First-principles data

At the HSE06 on r²SCAN geometries level, an In atom (with a share of the trapped electrons; neighbours O at 2.15, 2.18 and 2.33 Å; nearest metal In at 3.02 Å; 4.11 Å from the defect) at an O vacancy holding one H (charge -1; as H on metal; the missing O was bonded to 1 In, 1 Ga and 2 Zn; nearest metals Ga at 1.8 Å, Zn at 2.1 Å, In at 2.4 Å, Zn at 2.7 Å and Ga at 3.2 Å) in amorphous phase of In-Ga-Zn-O with 3:2:1 cation stoichiometry (remark: such values missed their lab check, which had only other elements; a learned potential made the glass; it may ionize in a larger cell; metals trap two of the electrons, and in HSE06 such forms are almost never as stable as charge +1; the sign means little, as η is near 1) shows a ¹¹⁵In NMR quadrupolar coupling parameter C_Q of 229 MHz and a η_Q of 0.95.
According to r²SCAN with semicore states, an In atom (bonded to 5 O at 2.07 to 2.23 Å) (the lower in coupling of 2 such) in amorphous phase of In-Ga-Zn-O with 2:3:1 cation stoichiometry (defect-free, quenched sample 4) (remark: such values missed their lab check, which had only other elements; a learned potential made the glass; the sign means little, as η is near 1) has a ¹¹⁵In NMR quadrupolar coupling parameter C_Q of 221 MHz.
At the r2SCAN level, an In atom (bonded to 6 O; 3.91 Å from the defect) at an O vacancy holding one H (charge +1; as H on metal; the missing O was bonded to 2 In and 1 Ga; nearest metals Ga at 1.9 Å, In at 2.7 Å, Ga at 3.0 Å, Ga at 3.2 Å and In at 3.2 Å) in indium gallium oxide (amorphous, 1 In per 2 Ga) (remark: such values missed their lab check, which had only other elements; a learned potential made the glass) shows a ¹¹⁵In NMR quadrupolar coupling parameter C_Q of -183 MHz and a η_Q of 0.24.
At the HSE06 on r²SCAN geometries level, an In atom (bonded to 6 O; 3.15 Å from the defect) at interstitial H (charge -1; as a hydroxyl; nearest metals In at 2.6 Å, In at 2.6 Å, In at 2.7 Å, In at 2.7 Å and In at 3.1 Å) in indium gallium oxide (amorphous, 3 In per 1 Ga) (remark: such values missed their lab check, which had only other elements; a learned potential made the glass; metals trap two of the electrons, and in HSE06 such forms are almost never as stable as charge +1; includes a lasting rearrangement of the glass) shows a ¹¹⁵In NMR quadrupolar coupling parameter C_Q of -238 MHz.
According to HSE06 on r²SCAN geometries, an In atom (bonded to 6 O; to 5 O without the defect; 2.50 Å from the defect) at interstitial H (charge -1; as a hydroxyl; nearest metals Zn at 2.5 Å, In at 2.5 Å, Zn at 2.5 Å, In at 2.6 Å and Zn at 2.6 Å) in InGaZnO₄ quenched into the amorphous state at 3 K ps⁻¹ (remark: such values missed their lab check, which had only other elements; a learned potential made the glass; it may ionize in a larger cell; metals trap two of the electrons, and in HSE06 such forms are almost never as stable as charge +1; includes a lasting rearrangement of the glass) has a ¹¹⁵In NMR quadrupolar coupling parameter C_Q of -197 MHz.
At the r2SCAN level, an In atom (bonded to 6 O; 2.82 Å from the defect) at interstitial H (charge -1; as H on metal; nearest metals In at 1.7 Å, Ga at 2.6 Å, In at 2.8 Å, In at 3.0 Å and In at 3.4 Å) in indium gallium oxide (amorphous, 2 In per 1 Ga) (remark: such values missed their lab check, which had only other elements; a learned potential made the glass; usually not the lowest form at this charge; includes a lasting rearrangement of the glass) shows a ¹¹⁵In NMR quadrupolar coupling parameter C_Q of -181 MHz and a η_Q of 0.69.
At the LAK on r²SCAN geometries level, an In atom (bonded to 6 O; 2.69 Å from the defect) at interstitial H (charge -1; as a hydroxyl; nearest metals Zn at 2.3 Å, In at 2.5 Å, Zn at 2.5 Å, In at 2.7 Å and In at 3.0 Å) in amorphous phase of In-Ga-Zn-O with 3:1:1 cation stoichiometry (remark: such values missed their lab check, which had only other elements; a learned potential made the glass; metals trap two of the electrons, and in HSE06 such forms are almost never as stable as charge +1) shows a ¹¹⁵In NMR quadrupolar coupling parameter C_Q of -153 MHz.
According to HSE06 on r²SCAN geometries, an In atom (bonded to 5 O; 2.58 Å from the defect) at interstitial H (charge +1; as a hydroxyl; nearest metals In at 2.6 Å, In at 2.6 Å, In at 2.7 Å, In at 2.7 Å and In at 2.8 Å) in amorphous In-Ga-Zn oxide (In:Ga:Zn = 5:1:3) (remark: such values missed their lab check, which had only other elements; a learned potential made the glass) has a ¹¹⁵In NMR quadrupolar coupling parameter C_Q of 164 MHz.
According to LAK on r²SCAN geometries, an In atom (bonded to 6 O at 2.03 to 2.64 Å) in indium zinc oxide (amorphous, 1 In per 1 Zn) (defect-free, quenched sample 6) (remark: such values missed their lab check, which had only other elements; a learned potential made the glass) has a ¹¹⁵In NMR quadrupolar coupling parameter C_Q of -381 MHz.
At the r²SCAN with semicore states level, an In atom (bonded to 6 O at 2.10 to 2.38 Å) in amorphous form of In₂O₃ (defect-free, quenched sample 6) (remark: such values missed their lab check, which had only other elements; a learned potential made the glass) shows a ¹¹⁵In NMR quadrupolar coupling parameter C_Q of -242 MHz.
At the HSE06 on r²SCAN geometries level, an In atom (bonded to 5 O; 3.43 Å from the defect) at an O vacancy holding one H (charge -1; as H on metal; the missing O was bonded to 2 In and 1 Zn; nearest metals In at 1.4 Å, In at 2.0 Å, Zn at 3.1 Å, Zn at 3.2 Å and In at 3.7 Å) in indium zinc oxide (amorphous, 2 In per 1 Zn) (remark: such values missed their lab check, which had only other elements; a learned potential made the glass; metals trap two of the electrons, and in HSE06 such forms are almost never as stable as charge +1; includes a lasting rearrangement of the glass; the sign means little, as η is near 1) shows a ¹¹⁵In NMR quadrupolar coupling parameter C_Q of -221 MHz.
According to LAK on r²SCAN geometries, an In atom (bonded to 5 O; 3.49 Å from the defect) at an O vacancy holding two H (charge +2; as one H on metal and a hydroxyl; the missing O was bonded to 3 In; nearest metals In at 2.0 Å, In at 2.3 Å, In at 2.7 Å, Zn at 2.8 Å and In at 3.5 Å) in indium zinc oxide (amorphous, 5 In per 1 Zn) (remark: such values missed their lab check, which had only other elements; a learned potential made the glass) has a ¹¹⁵In NMR quadrupolar coupling parameter C_Q of -114 MHz.